Simulation summary

With r2SCAN+U, we obtain for PuBa6O8 (Fm-3m) a net magnetic moment μ of 0.27 μB per atom. With r2SCAN+rVV10, we obtain for RhNiSe4 (P2/m) a net magnetic moment μ of 0.00 μB per atom. With DFT (r2SCAN), we obtain for Pu2C3 (I-43d) a net magnetic moment μ of 0.00 μB per atom. Calculations on CrRb3H6 (Fm-3m) with DFT (r2SCAN) yield a net magnetic moment μ of 0.00 μB per atom.